First-principles data

At the SevenNet-l3i5+D3(BJ) (machine-learned potential) level, triclinic AuFeIBr3 (P1) (remark: doubtful: it relaxed to a cell whose proportions differ from the given one's by over 8%) shows a heat of formation of -0.48 eV per atom.

At the DFT (PBEsol) level, YIrIn (C2/m) shows a heat of formation of -0.57 eV per atom.

According to hybrid DFT (HSE06), tetragonal HfWO4 (I4_1md) (remark: doubtful: it includes the strain energy of another functional's geometry) has a heat of formation of -2.62 eV per atom.

At the MS2 level, monoclinic ZnGaSiN3 (Cc) (remark: doubtful: it includes the strain energy of another functional's geometry) shows a heat of formation of -0.63 eV per atom.

According to BEEF-vdW, tetragonal NiBi2O6 (P4_2/mnm) (spins ferromagnetic) (remark: doubtful: it includes the strain energy of another functional's geometry) has a heat of formation of -0.82 eV per atom.

At the PET-OMat-S (machine-learned potential) level, orthorhombic TaNi2Pd (Pmmn) shows a heat of formation of -0.35 eV per atom.

At the PET-OMat-S (machine-learned potential) level, Pt3Ni5 (I-4m2) shows a heat of formation of -0.08 eV per atom.

According to hybrid DFT (HSE06), orthorhombic Ti4N3 (Cmmm) (remark: doubtful: it includes the strain energy of another functional's geometry) has a heat of formation of -1.71 eV per atom.

According to SG4, rhombohedral Li5HF4 (R-3m) has a heat of formation of -2.37 eV per atom.

According to DFT (LDA), tetragonal V5Se2 (I4/mmm) (remark: doubtful: it includes the strain energy of another functional's geometry) has a heat of formation of -0.39 eV per atom.

According to PET-OMat-S+D3(BJ) (machine-learned potential), hexagonal Hg3S2Se (P6_3mc) has a heat of formation of -0.17 eV per atom.

At the optPBE-vdW level, monoclinic ZrNi3Ge4 (Pm) (remark: doubtful: it includes the strain energy of another functional's geometry) shows a heat of formation of -0.22 eV per atom.

At the PET-OMat-S (machine-learned potential) level, tetragonal MnIrCoAl (P4/nmm) shows a heat of formation of -0.45 eV per atom.

At the DFT (PBEsol) level, orthorhombic In2CuCrS4 (Amm2) shows a heat of formation of -0.38 eV per atom.

At the DFT (r2SCAN) level, rhombohedral PbSnCd2Se4 (R3m) shows a heat of formation of -0.59 eV per atom.

At the DFT (PBEsol) level, orthorhombic EuPtAs2 (Cmcm) shows a heat of formation of -0.90 eV per atom.

At the LAK level, ZnN4H8Cl2 (C2/m) (remark: doubtful: it includes the strain energy of another functional's geometry) shows a heat of formation of -0.51 eV per atom.

At the hybrid DFT (HSE06) level, cubic KLaHfTiO6 (F-43m) (remark: doubtful: it includes the strain energy of another functional's geometry) shows a heat of formation of -3.20 eV per atom.

According to DFT (r2SCAN), orthorhombic Sr2Cu3O5 (Immm) (remark: doubtful: it includes the strain energy of another functional's geometry) has a heat of formation of -1.67 eV per atom.

At the SevenNet-0 (machine-learned potential) level, hexagonal Hf6AlGa (P-6m2) shows a heat of formation of -0.25 eV per atom.

At the MACE-MPA-0 (machine-learned potential) level, monoclinic ZrPd3Ge2Si2 (Pm) (remark: doubtful: it relaxed to a cell whose proportions differ from the given one's by over 8%) shows a heat of formation of -0.44 eV per atom.

At the r2SCAN+rVV10 level, tetragonal Fe3Ni2 (I4/mmm) (remark: doubtful: it includes the strain energy of another functional's geometry) shows a heat of formation of -0.02 eV per atom.

According to DFT (r2SCAN), monoclinic Ag3TiF7 (Cm) (remark: doubtful: it includes the strain energy of another functional's geometry) has a heat of formation of -2.31 eV per atom.

At the DFT (PBEsol) level, monoclinic HgZn3SSe3 (Cm) shows a heat of formation of -0.56 eV per atom.